DFT results

Calculations on HfTaSi2O8 (C2/m) with PBE+D3(BJ) yield a shear modulus (Hill average) of 30.54 GPa, a Young's modulus (Hill average) of 78.90 GPa and a Poisson's ratio (Hill average) of 0.291.